DFT results

compound & symmetry & method & bulk modulus [GPa] \\
\hline
RbScMgBr6 & P312 & PBEsol & 14 \\
TaVPt2Al2 & P-4m2 & PBEsol & 176 \\
AlCa2Ba & P4/mmm & PBEsol & 19 \\
niobium monosulfide (NbS) & P-6m2 & r²SCAN & 189 \\
Y2MgB6 & P6/mmm & HSE06 & 165 \\
Zn2Cd2S3Se & R3m & LDA & 70 \\
Ga3InAs3Sb & P3m1 & LDA & 63 \\
TiTaW2 & Pmmm & SevenNet-l3i5 (machine-learned potential) & 215 \\
AgZnGaSe3 & Cm & PBEsol & 61 \\
In2AuPd & Fm-3m & LDA & 130 \\
Pb5S4Te & R-3m & PET-OMat-S (machine-learned potential) & 47 \\
HgZn2Se3 & Imm2 & Stillinger-Weber (force field) & 60 \\
Sn3CSi6 & Cm & PBEsol & 82 \\
Sc2GeO & P63/mmc & PBEsol & 128 \\
Nb4CP2N & P-3m1 & PET-OMat-S (machine-learned potential) & 203 \\
InAg2LaO4 & P-3m1 & SevenNet-0 (machine-learned potential) & 84 \\